Simulation summary

Within r2SCAN+U ΔSCF, scaled to measurement, calcium ferrite-type CaAl2O4 (Pnma) is found to have an estimated energy of the first Ce³⁺ 4f–5d absorption band of 2.65 eV.